formula	symmetry	system	theory	result	observed
Mg2Cr8Pd9Pt4Cu	P4/mmm, no. 123	-	r²SCANh	ρ 10.71 g/cm3; decomposition energy (negative if stable) 4 meV per atom	-
Nd4O5Te	P-3m1, no. 164	-	HSE06 hybrid DFT	ρ 7.20 g/cm3; decomposition energy (negative if stable) 75 meV per atom	-
Ba2Sc2O5	Ima2, no. 46	-	r2SCAN meta-GGA	ρ 5.03 g/cm3; decomposition energy (negative if stable) 33 meV per atom; atomisation energy per atom 6.33 eV atom⁻¹	-
ilmenite CdTiO3	R-3, no. 148	-	r2SCAN meta-GGA	ρ 5.85 g/cm3; decomposition energy (negative if stable) -27 meV per atom; atomisation energy per atom 5.40 eV atom⁻¹	density = 5.8 g/cm³ (ilmenite)
BaLaHf2N4	P4mm, no. 99	-	r2SCAN meta-GGA	ρ 8.42 g/cm3; atomisation energy per atom 6.30 eV atom⁻¹; D(EF) 0.385 per eV per atom	-
Co3Si	P63/mmc, no. 194	-	r2SCAN meta-GGA	ρ 8.03 g/cm3; decomposition energy (negative if stable) 96 meV per atom; atomisation energy per atom 4.86 eV atom⁻¹; D(EF) 0.57 per eV per atom	-
BeGa2SnP4	I-4	-	r2SCAN meta-GGA	ρ 4.04 g/cm3; decomposition energy (negative if stable) 5 meV per atom; atomisation energy per atom 3.69 eV atom⁻¹	-
In2Se3	Cm, no. 8	-	r²SCAN+rVV10	ρ 5.94 g/cm3; decomposition energy (negative if stable) 7 meV per atom; atomisation energy per atom 3.33 eV atom⁻¹	In2Se3 (phase not stated): density = 5.67 g/cm³ (300 K), cohesive energy = 3.05 eV per atom (heats of formation)
GaAl2Te3	C2/m, no. 12	-	r²SCAN+rVV10	ρ 4.48 g/cm3; decomposition energy (negative if stable) 2 meV per atom; atomisation energy per atom 3.43 eV atom⁻¹	-
BaNbF7	Pa-3, no. 205	-	r2SCAN meta-GGA	ρ 4.97 g/cm3; decomposition energy (negative if stable) -133 meV per atom; atomisation energy per atom 5.38 eV atom⁻¹	-
LiCu2MgAlTe4	Pnma	-	r2SCAN meta-GGA	ρ 4.97 g/cm3; decomposition energy (negative if stable) 47 meV per atom; atomisation energy per atom 3.23 eV atom⁻¹	-
Li3PtAl	R3m, no. 160	-	r2SCAN meta-GGA	ρ 5.50 g/cm3; decomposition energy (negative if stable) 14 meV per atom; atomisation energy per atom 3.37 eV atom⁻¹; D(EF) 0.35 per eV per atom	-
Li4CuGa2SbS8	P-42m, no. 111	-	r²SCAN+rVV10	ρ 3.18 g/cm3; decomposition energy (negative if stable) 25 meV per atom; atomisation energy per atom 3.71 eV atom⁻¹	-
FeInV2O8	C2/m	-	r²SCAN+U	ρ 4.26 g/cm3; decomposition energy (negative if stable) 28 meV per atom	-
La47RuAl16	I4/mmm	-	DFT (PBEsol)	ρ 6.35 g/cm3; decomposition energy (negative if stable) 37 meV per atom; D(EF) 1.13 per eV per atom	-
Cs2TiCl4	C2/c, no. 15	-	r²SCAN+U	ρ 3.27 g/cm3; decomposition energy (negative if stable) 7 meV per atom	-
Ti8Ru13Ge7	R3m, no. 160	-	r2SCAN meta-GGA	ρ 9.41 g/cm3; decomposition energy (negative if stable) 39 meV per atom; atomisation energy per atom 5.96 eV atom⁻¹; D(EF) 0.18 per eV per atom	-
Hf5TaC4	C2/m	-	r2SCAN meta-GGA	ρ 12.90 g/cm3; decomposition energy (negative if stable) 102 meV per atom; atomisation energy per atom 7.84 eV atom⁻¹; D(EF) 0.50 per eV per atom	-
Ta6C5	Cmmm	-	r2SCAN meta-GGA	ρ 14.54 g/cm3; decomposition energy (negative if stable) 70 meV per atom; atomisation energy per atom 8.41 eV atom⁻¹; D(EF) 0.35 per eV per atom	-
NaB3O5	Pna21, no. 33	-	r²SCAN+rVV10	ρ 2.61 g/cm3; decomposition energy (negative if stable) -1 meV per atom; atomisation energy per atom 6.39 eV atom⁻¹	(Na2O)0.25(B2O3)0.75 (alloy, amorphous): density = 2.266 g/cm³ (annealed glass, batch composition, Archimedes in kerosene)
BaYSn2Se	P4/nmm, no. 129	-	r²SCAN+rVV10	ρ 5.97 g/cm3; decomposition energy (negative if stable) 189 meV per atom; atomisation energy per atom 4.42 eV atom⁻¹; D(EF) 0.44 per eV per atom	-
GaSn2TaO6	R3, no. 146	-	r2SCAN meta-GGA	ρ 5.84 g/cm3; decomposition energy (negative if stable) 56 meV per atom; atomisation energy per atom 5.56 eV atom⁻¹	-
Cu18Au6TlTe	Amm2, no. 38	-	r2SCAN meta-GGA	ρ 11.65 g/cm3; decomposition energy (negative if stable) 39 meV per atom; atomisation energy per atom 3.68 eV atom⁻¹; D(EF) 0.29 per eV per atom	-
Ni2Au3Zn2Ga	P4/mmm, no. 123	-	r2SCAN meta-GGA	ρ 13.33 g/cm3; atomisation energy per atom 3.38 eV atom⁻¹; D(EF) 0.359 per eV per atom	-
antiperovskite Mg3AsN	Pm-3m, no. 221	-	r2SCAN meta-GGA	ρ 3.64 g/cm3; decomposition energy (negative if stable) -34 meV per atom; atomisation energy per atom 3.46 eV atom⁻¹	-
Hf10Ta2Be4CdSi8Te4	C2/m, no. 12	-	r²SCAN+rVV10	ρ 9.54 g/cm3; decomposition energy (negative if stable) 70 meV per atom; atomisation energy per atom 5.85 eV atom⁻¹; D(EF) 0.26 per eV per atom	-
Si39C41	P-4, no. 81	-	HSE06 hybrid DFT	ρ 3.25 g/cm3; decomposition energy (negative if stable) 40 meV per atom	-
Be2Si2C3	P-4m2, no. 115	-	r2SCAN meta-GGA	ρ 2.98 g/cm3; atomisation energy per atom 5.94 eV atom⁻¹	-
TlBiS2	R-3m, no. 166	-	r2SCAN meta-GGA	ρ 7.24 g/cm3; decomposition energy (negative if stable) -20 meV per atom	-
Mo3Au2N2	P63/mmc	-	r2SCAN meta-GGA	ρ 13.00 g/cm3; D(EF) 0.49 per eV per atom	-
Pb26HgSe27	Fm-3m	no spin	HSEsol	ρ 8.48 g/cm3	-
YbAl26B54	P6/mmm, no. 191	-	r2SCAN meta-GGA	ρ 3.49 g/cm3; atomisation energy per atom 5.37 eV atom⁻¹; D(EF) 0.12 per eV per atom	-